DD-PBE0 on HSE06 geometries gives Ta_Si in c-Si (charge 0, spin 1/2, about D2d symmetry, nucleus: Si with 3 Si at 2.35 Å and 1 Ta at 2.51 Å, 2.51 Å from the atom with the most spin, mean of 4 alike) a local spin population from Voronoi analysis of 0.028 electrons.

HSE06 (partly with r2SCAN force constants) + T-matrix and Boltzmann transport predicts that Ga_Mg in rock-salt MgO (1E20 defects/cc, defect charge +1, free-carrier scattering off) (remark: the same calculation in r2SCAN missed its lab check on dopants that give free carriers; the defect's scattering is probably a little low) has a relative decrease in lattice thermal conductivity κ_L at 300 K of 18 % and an added lattice thermal resistivity Δ(1/κ_L) at 300 K of 4.0 m K/kW.

PBEsol on HSE06 geometries predicts that the Va_O-Va_O complex in α-quartz SiO2 (space group #154) (charge +1, spin 1/2, about C1 symmetry, nucleus: Si with 3 O at 1.62 to 1.64 Å and 1 Si at 2.41 Å, 2.41 Å from the atom with the most spin) (remark: this charge is never the stable one; the isotropic part lacks core polarization) has an isotropic part of the ²⁹Si hyperfine tensor of -290 MHz and a ²⁹Si anisotropic hyperfine parameter b (with A∥ = a + 2b) of -12.9 MHz.

harmonic transition-state theory on rev-vdW-DF2 gives cyclo[C(CCH)CCHCHCH]* → cyclo[C(CC)CCHCHCH]* + H* on Al/Co-terminated CoAl(110) (remark: this method missed its lab check on barriers) a log10 of the forward rate constant in s⁻¹ at 200 °C of 3.4, a log10 of the forward rate constant in s⁻¹ at 300 °C of 5.2, a log10 of the forward rate constant in s⁻¹ at 400 °C of 6.5 and a log10 of the reverse rate coefficient in s⁻¹ per surface site at 300 °C, for unit coverages of the reacting species of 5.3.

ωB97M-V//PBE0-D3(BJ) predicts that the gas-phase reaction SnH3(OH) → SnH2 + H2O (remark: not checked against measurements) has a one-step activation enthalpy at 298 K of 207.6 kJ mol⁻¹, a ΔG‡ (298 K, 1 bar), one step of 208 kJ mol⁻¹, a ΔG‡ (500 K, 1 bar), one step of 208 kJ mol⁻¹ and a ΔG‡ (700 K, 1 bar), one step of 208 kJ mol⁻¹.

DD-r2SCAN gives a Tc-on-Ga substitution in monoclinic gallia (in its lowest form at each charge) (remark: the supercell may bias an open shell's anisotropy; not checked against measurements) a dΔE_f/dε for (001) in-plane biaxial strain (positive in tension), q = +1, ε_F = 0 at the VBM of -58 meV/% and a dE_f/dε (uniaxial stress ∥ [100], tensile ε > 0, q = +1, E_F = E_VBM) of -6 meV/%.

PBEsol ΔSCF on r2SCAN+rVV10 geometries predicts that a surface Ir atom (bonded to 9 Ir, and to O of the adsorbate; 0.1 Å above the adsorbate-free surface's top heavy atom; one of 3 alike) beside adsorbed atomic O on Ir(111) (clean surface) (0.98 nm⁻² coverage) has an E_B(Ir 4f7/2) (E_F = 0, calibrated to one experimental line) of 60.61 eV and a XPS chemical shift of Ir 4f7/2 from the substrate component of -0.20 eV.

r²SCAN predicts that an In atom (bonded to 6 O; 3.83 Å from the defect) at an O vacancy holding one H (charge -1; as H on metal; the missing O was bonded to 2 In and 1 Ga; nearest metals Zn at 1.7 Å, In at 2.0 Å, In at 2.5 Å, Zn at 3.0 Å and Ga at 3.5 Å) in a-InGaZnO4 cooled at a rate of 270 × 10¹² K/s (remark: not checked against measurements; a learned potential made the glass; it may ionize in a larger cell; metals trap two of the electrons, and in HSE06 such forms are almost never as stable as charge +1; without the cell's charged background, about 0.2 eV higher per unit of positive charge; with the core hole its sign may differ) has an initial-state In 1s core-level shift (CLS) from the mean In binding energy in the defect-free film of -0.19 eV and a change in the atom's initial-state In 1s binding energy on introducing the defect of -0.11 eV.

r²SCAN gives Zn_Rh at the ISF on the (111) plane in cubic Rh (space group #225) a zinc Bader net charge at the nearest site to the fault plane of 0.52 e, a nearest-neighbour distance of Zn at the site closest to the fault plane of 2.687 angstrom, a Bader charge of Zn far from the fault of 0.52 e, a distance between Zn and its closest neighboring atom, far from the fault of 2.684 angstrom and a V_rel (far from the fault) of -0.2 Å^3.

r²SCAN gives AlN in the wurtzite structure with 2.08% of its cations and 2.08% of its nitrogen atoms removed to form compensating vacancies (variable-cell relaxation to zero stress, Al47N47 supercell, single-domain state) a piezoelectric tensor component d33 of 5.8 pm/V, a piezoelectric tensor component d31 of -2.4 pm/V, a piezoelectric tensor component d15 of -2.5 pm/V and a clamped-film piezoelectric coefficient d33,f along c of 4.43 pm/V.

rev-vdW-DF2 gives the band of the bend of OH bonded to two Hf (mixed with the torsion of OH bonded to Hf; the 4th highest in wavenumber of 5 such; one mode per cell) at the reacting site after the step O-H* + HfI4 → O-HfI3* + HI on hydroxylated m-HfO2(-111) with 2.3 terminal and 2.3 bridging OH groups per nm² (1.3 nm² supercell) (remark: not checked against measurements; the product may have lower forms) an IR intensity per cell from the dynamic dipole normal to the surface of 4.1 km/mol.

TASK predicts that an O-vacancy complex with 2 N in place of 2 neighboring O, near the interface between amorphous Al2O3 and the amorphous InGa3Zn2O8 beneath it (0.3 Å deep in a-InGa3Zn2O8, measured from interface 1) (remark: one site in one model; the defect moves or rebonds away from this site; includes a wider rearrangement of the stack; the same calculation in HSE06 missed its lab check) has a (+4/+3) charge transition level above the VBM of amorphous InGa3Zn2O8 of 1.09 eV.